Nb4MoC5 in R-3m by r2SCAN meta-GGA → volume per atom 11.1 Å3/atom
Ge3Zr in #63 by r2SCAN meta-GGA → volume per atom 18.4 Å3/atom